Computed values

HSE06 predicts that ThSi2-type YSi2 (I41/amd) has a N(E) within ~0.2 eV of E_F of 0.343 states/eV per atom. r2SCAN predicts that CaCu4In2Sn (R-3m, #166) (in the CaPd4In2Sn lattice) has a N(E) within ~0.2 eV of E_F of 0.408 states/eV per atom. HSE06 predicts that Sc4AuAg2Cd (R-3m) has a N(E) within ~0.2 eV of E_F of 0.535 states/eV per atom. r²SCAN+SOC gives La6InGa2 (P-62m, #189) a N(E) within ~0.2 eV of E_F of 0.807 states/eV per atom. BLYP predicts that Rb3MnH6 (Fm-3m, #225) has a N(E) within ~0.2 eV of E_F of 0.743 states/eV per atom, a spin polarization near the Fermi level of -99.98 % and a largest on-site spin moment of 2.127 μ_B. rVV10 gives BaCuTe2 (P4/nmm, #129) (under biaxial strain of +1% in the (001) plane) a N(E) within ~0.2 eV of E_F of 0.276 states/eV per atom. PBEsol gives Fe3PtNi4 (C2/m, #12) (under biaxial strain of -3% in the (010) plane) a N(E) within ~0.2 eV of E_F of 0.776 states/eV per atom, a spin polarization near the Fermi level of -51.53 %, a largest on-site spin moment of 2.755 μ_B, an E_strained − E_unstrained of 18.05 meV/atom and a half-trace of the in-plane stress tensor (compression negative) of -8.905 GPa. LDA gives Ca2Au4Zn3Ga (P-4m2, #115) (-4.5% [110] uniaxial strain) a N(E) within ~0.2 eV of E_F of 0.408 states/eV per atom.